r2SCAN gives Ag2In2SeS3 [C2] an electronic dielectric permittivity εel (r2SCAN meta-GGA) of 7.00.

r2SCAN predicts that MgCdSi2P4 [I-4] has an electronic dielectric permittivity εel (r2SCAN meta-GGA) of 8.64.

r2SCAN gives chalcopyrite AgAlTe2 an electronic dielectric permittivity εel (r2SCAN meta-GGA) of 7.53.

r2SCAN gives MgCd2ZnS4 (magnesium cadmium zinc sulfide) [I-42m] an electronic dielectric permittivity εel (r2SCAN meta-GGA) of 4.97.

r2SCAN predicts that alpha-CdP2 has an electronic dielectric permittivity εel (r2SCAN meta-GGA) of 8.76. Measurements on CdP2 (tetragonal) find an electronic permittivity of 7.7 (single crystal, along c, 300 K, infrared reflectivity oscillator fit).

r2SCAN predicts that Cu2MgGeSe4 [I-42m] has an electronic dielectric permittivity εel (r2SCAN meta-GGA) of 9.51.

r2SCAN predicts that Sr7ZrSi6O21 [R-3] has an electronic dielectric permittivity εel (r2SCAN meta-GGA) of 2.88.

r2SCAN gives beta-CuGaO2 an electronic dielectric permittivity εel (r2SCAN meta-GGA) of 5.69.

r2SCAN gives orthorhombic SrSnO3 [Pnma] an electronic dielectric permittivity εel (r2SCAN meta-GGA) of 3.98.

r2SCAN predicts that Rb2AgNbSe4 (rubidium silver niobium selenide) [Fddd] has an electronic dielectric permittivity εel (r2SCAN meta-GGA) of 4.59.

r2SCAN gives SrMg2N2 (strontium magnesium nitride) [P-3m1] an electronic dielectric permittivity εel (r2SCAN meta-GGA) of 5.35.

r2SCAN gives Sr2Ga2O5 (strontium gallium oxide) [Pbca] an electronic dielectric permittivity εel (r2SCAN meta-GGA) of 3.35.

r2SCAN predicts that BaSnS3 (barium tin sulfide) [Pnma] has an electronic dielectric permittivity εel (r2SCAN meta-GGA) of 6.81.

r2SCAN predicts that Sc3Al5O12 [Ia-3d] has an electronic dielectric permittivity εel (r2SCAN meta-GGA) of 3.70.

r2SCAN predicts that 2H-AuAlO2 [P63/mmc] has an electronic dielectric permittivity εel (r2SCAN meta-GGA) of 7.55.

r2SCAN gives SrSCl [Cmce] an electronic dielectric permittivity εel (r2SCAN meta-GGA) of 3.69.

r2SCAN gives As4Se3S3 [Pmc21] an electronic dielectric permittivity εel (r2SCAN meta-GGA) of 13.35.

r2SCAN gives In2GeTe [I-42d] an electronic dielectric permittivity εel (r2SCAN meta-GGA) of 14.20.

r2SCAN predicts that CuHg2AlSe4 (copper mercury aluminum selenide) [I-4] has an electronic dielectric permittivity εel (r2SCAN meta-GGA) of 11.41.

r2SCAN predicts that CdInPS [R3m] has an electronic dielectric permittivity εel (r2SCAN meta-GGA) of 7.39.

r2SCAN predicts that Zn2GaO2N [Cmc21] has an electronic dielectric permittivity εel (r2SCAN meta-GGA) of 4.67.

r2SCAN gives Ga2GeSe [I-42d] an electronic dielectric permittivity εel (r2SCAN meta-GGA) of 12.30.

r2SCAN gives CdGaAsS [R3m] an electronic dielectric permittivity εel (r2SCAN meta-GGA) of 8.33.

r2SCAN predicts that Cu2MoO4 (copper molybdenum oxide) [Fddd] has an electronic dielectric permittivity εel (r2SCAN meta-GGA) of 5.67.